Simulation summary

Cr7Si [Pm-3, No. 200] by LDA (remark: without LO-TO splitting) → highest optical phonon frequency at Γ 411 cm⁻¹
YAgSe2 [C2/m, No. 12], on the lattice of YAgS2 by DD-RSH-CAM → computed bandgap 2.33 eV
Pb5Ge3O8 [I4mm] by TM → computed smallest direct gap 1.192 eV
MgCdTe2 [Amm2, No. 38] by r²SCAN → bulk modulus K 22 GPa
CaCdMn8As4 [P2/m, No. 10] by HSE06 → average DOS within approximately ±0.4 eV of the Fermi level 0.248 states/eV per atom, spin polarisation of the electronic states near the Fermi level -26.96 %, largest on-site spin moment 4.184 μB
C10H12O8 [P-1, No. 2], at 6 GPa by DSH → computed bandgap 6.55 eV
V6WFe [Amm2, No. 38], +0.5% biaxial strain in the (001) plane by SevenNet-l3i5 (machine-learned potential) → volume per atom 13.4 Å3/atom
LaYAl2O6 [Imm2, No. 44], at 9 GPa by r²SCAN → computed bandgap 4.66 eV
Co2Rh2NiAg [Amm2, No. 38], on the lattice of Co2Cu2NiAg by r²SCAN → average DOS within approximately ±0.2 eV of the Fermi level 0.663 states/eV per atom, spin polarisation of the electronic states near the Fermi level -53.31 %, largest on-site spin moment 2.044 μB
Ti4Nb5 [P-3m1, No. 164] by PBEsol → average DOS within approximately ±0.2 eV of the Fermi level 1.878 states/eV per atom
VMoB2 [P-1] by RPA@r²SCAN → E − E(Amm2 ordering) 13.97 meV per atom
Li3AuZn [C2/c, No. 15] by HSE06 → computed bandgap 0.00 eV
AuNCO [Pm, No. 6], on the lattice of AgNCO by rev-vdW-DF2 → median optical transition energy 2.792 eV
SrAg6F8 [R-3] by MGGAC → computed bandgap 1.19 eV
WRu4NiAl2 [R-3m] by HSE06 → computed bandgap 0.00 eV
WMo4Ni [P3m1, No. 156] by SevenNet-0 (machine-learned potential) → volume per atom 15.1 Å3/atom
K2TiN2 [P-3m1, No. 164] by RPA@r²SCAN → formation energy from the elements -0.38 eV per atom
In5GaTe8 [I-4, No. 82], +3% uniaxial strain along [001] by PET-MAD-S 1.6 (machine-learned potential) → volume per atom 33.3 Å3/atom
ThSi2-type yttrium disilicide, -0.5% biaxial strain in the (110) plane by PBEsol → average DOS within approximately ±0.2 eV of the Fermi level 0.413 states/eV per atom, energy difference ΔE with respect to the unstrained lattice 0.555 meV per atom, mean in-plane normal stress in the tension-positive convention -0.964 GPa
indium monobismuthide [P4/nmm, No. 129], +3% biaxial strain in the (100) plane by MACE-MPA-0 (machine-learned potential) → softest optical mode frequency at q = 0 (negative if unstable) 31.61 cm⁻¹
MnCo2Tl3 [P4/mmm] by SevenNet-0 (machine-learned potential) → Voigt–Reuss–Hill shear modulus 11.89 GPa, Young's modulus (Voigt–Reuss–Hill average) 33.88 GPa, C11 86.88 GPa, C12 64.44 GPa, C13 67.94 GPa, C33 111.3 GPa
MgTi3C [Pm-3m, No. 221] by HSE06 (remark: doubtful: it includes the strain energy of another functional's geometry) → formation energy from the elements -0.40 eV per atom
NdNi2C2 [Fddd, No. 70] by PBE → volume per atom 12.1 Å3/atom
C6F4S4 [P21/c, No. 14] by PET-MAD-S 1.6+D3(BJ) (machine-learned potential) → formation energy from the elements -0.35 eV per atom
MgZrF6 [P4/mmm], P4/mmm order with 33% unlike pairs by HSE06 → volume per atom 16.8 Å3/atom
4H-germanium, +1.5% shear strain between [11-20] and [1-100] by r²SCANh (remark: doubtful: the k-mesh, or the interpolation on it, may be too coarse) → spectral reflectance at 589 nm 41.43 %, index of refraction at 589 nm 4.574; vs measured: unstrained Ge (diamond, Fd-3m): refractive index 4 (300 K)
Ti2Co4ZnAl [P4/mmm, No. 123] by OFR2 (remark: doubtful: it includes the strain energy of another functional's geometry) → formation energy from the elements -0.43 eV per atom
Ta2Au [Fmmm, No. 69] by PBEsol → average DOS within approximately ±0.2 eV of the Fermi level 0.631 states/eV per atom, ⟨vF⟩ 5.171 10⁵ m/s
ZrNbCAs [P63mc, No. 186] by r²SCAN-L (remark: doubtful: it includes the strain energy of another functional's geometry) → ΔE relative to the P-3m1 ordered structure (10% unlike pairs) 0.749 meV per atom
LiNi2IO6 [R3, No. 146] by HSE06 → computed bandgap 3.82 eV
Y6ScAlN8 [P2/m, No. 10] by SCAN (remark: doubtful: it includes the strain energy of another functional's geometry) → formation energy from the elements -1.87 eV per atom
CH3N3O2Se [P-1] by r²SCAN+D3(BJ) → d_max from N to its first coordination shell 1.231 Å